Simulation summary

formula; space group; case; functional; remark; result
calcium zinc nitride CaZn2N2; P-3m1; (0001) facet; band alignment in G0W0 (on r2SCAN's bands); -; "ionisation energy by G0W0 4.71 eV; electron affinity by G0W0 2.70 eV"
manganese nickel germanide MnNi6Ge; P4/mmm; -; r²SCAN; -; "largest atomic moment 3.55 μB; magnetisation 0.85 T; size of the spin polarisation at Fermi level 32 %; lead of parallel spins over the best other order 35 meV per magnetic atom"
barium tantalum oxide BaTaO3; Pm-3m; -; r²SCAN; -; magnetic moment 0.00 μB/atom
bismuth scandium selenide BiScSe3; Pnma; -; HSE; -; theoretical least direct gap 1.78 eV
NiHf36Si17C18; P-6m2; -; r²SCAN; -; "density 10.70 g/cm³; energy above competing phases 145 meV/atom; cohesive energy 7.08 eV/atom; states at Fermi level 0.35 per eV per atom"
calcium zinc oxide Ca5ZnO6; C2/m; (1 3 1) facet; G₀W₀@r2SCAN, with the vacuum from r2SCAN; -; "electron affinity by G0W0 at the most stable face 0.10 eV; ionisation energy by G0W0 at the most stable face 5.91 eV"
strontium lead sulfide SrPbS2; R-3m; (10-17) facet; r²SCAN; -; surface energy 0.37 J/m2
lutetium oxide Lu2O3; Pnma; -; an estimate of Ce³⁺'s light (r2SCAN+U ΔSCF and a learned potential's force constants); in a strongly distorted host; "estimated Stokes shift of Ce³⁺ 0.39 eV; estimated width of each of Ce³⁺'s two emission bands at 300 K 266 meV"
TaW7; R-3m; -; r²SCAN; -; volume 16.1 Å³/atom
CaPtCu; Imma; (013) surface; GGA-PBEsol; -; surface energy 1.29 J/m2
titanium niobium oxide Ti5NbO12; C2/m; -; r²SCAN; -; volume 10.7 Å³/atom
perovskite NaSbO3; Pnma; -; an optimally tuned hybrid (PBE-based); -; "tuned share of exact exchange at short range 27.0 %; spread of the Wannier function that it's tuned on 0.86 Å²"